DFT results

According to rVV10, a sheet of SbS<sub>2</sub> (C2/m) (1 monolayer) has a cleavage energy E<sub>cl</sub> of 0.46 J/m².

At the DSH level, Sr substituting for Y in CaY2O4 (Cmcm) (1 in 8) shows a theoretical highest occupied to lowest unoccupied eigenvalue gap of 3.112 eV, a net magnetic moment of the simulation cell (spin only) of 1 μB and a largest local magnetic moment (spin contribution) of 0.776 μB.

According to PET-OMAD-S (machine-learned potential), Pd3AgCu2 (P-3m1) has a G<sub>VRH</sub> of 57.76 GPa, a Young's modulus E in the Hill approximation of 155.1 GPa, a C11 of 261.2 GPa, a C12 of 122.4 GPa, a C13 of 107.7 GPa and a C33 of 277.3 GPa.

According to AM05, a neutral magnesium-on-copper antisite (Mg<sub>Cu</sub>) in Mg<sub>4</sub>IrCu (P4/mmm) (supercell of 24 atoms) has a density of states N(E) averaged over approximately E<sub>F</sub> ± 0.4 eV of 0.289 states/eV per atom.

According to r²SCAN+rVV10, ordered Sn<sub>0.25</sub>Ge<sub>1.75</sub>Te (Cm) has a volume of 28.7 Å^3/atom.

According to r²SCAN, a (100) slab of PtTe<sub>5</sub> (Cmmm) (8.2-Å-thick slab) (remark: doubtful) has a density of states N(E) averaged over approximately E<sub>F</sub> ± 0.2 eV of 0.589 states/eV per atom.

According to HISS, a (10-10) slab of ordered InP<sub>0.5</sub>Sb<sub>0.5</sub> (P-3m1) (6.9-Å-thick slab) (remark: doubtful: it includes the strain energy of another functional's geometry) has a specific surface energy of 0.35 J/m².

According to rVV10, a sheet of NbSn2PtS8 (P2/m) (2 layers) has a cleavage energy E<sub>cl</sub> of 0.36 J/m².

According to vdW-DF2, SrWF<sub>6</sub> (C2) has a volume of 17.6 Å^3/atom.

According to PET-OMat-S (machine-learned potential), GaAlS<sub>3</sub> (R3c) has an E<sub>f</sub> of -0.75 eV atom⁻¹.

According to PBEsol, a neutral Fe-on-Ga antisite in ScFe4Ga4Al4 (I4/mmm) (26-atom cell) has a density of states N(E) averaged over approximately E<sub>F</sub> ± 0.4 eV of 0.640 states/eV per atom, a spin polarisation of the electronic states near the Fermi level of -24.30 %, a net magnetic moment of the simulation cell (spin only) of 12.81 μB and a largest local magnetic moment (spin contribution) of 2.467 μB.

According to SOGGA, KVS<sub>2</sub>O<sub>8</sub> (R-3) has a largest local magnetic moment (spin contribution) of 1.847 μB.

At the r²SCAN+rVV10 level, potassium substituting for hafnium (K<sub>Hf</sub>) (13-fold site) in Hf<sub>3</sub>Te<sub>2</sub> (I4/mmm) (1 in every 15 substituted) shows a density of states N(E) averaged over approximately E<sub>F</sub> ± 0.4 eV of 0.469 states/eV per atom.

At the SOGGA level, the (010) surface of YPt2In (P21/m) (8.7 Å film) (remark: doubtful: it includes the strain energy of another functional's geometry) shows a specific surface energy of 1.56 J/m².

At the HSE06 level, Si substituting for C in V2AlC MAX phase (P63/mmc) (1 in 8) (remark: doubtful: it includes the strain energy of another functional's geometry) shows an energy of substitution of 4.34 eV.

According to PET-OMat-S (machine-learned potential), a neutral Se-on-W antisite (site 2 of 2) in TaW2MoSe8 (Cm) (24-atom cell, from the pure elements) (remark: doubtful: it includes the strain energy of another functional's geometry) has a formation energy of 3.81 eV.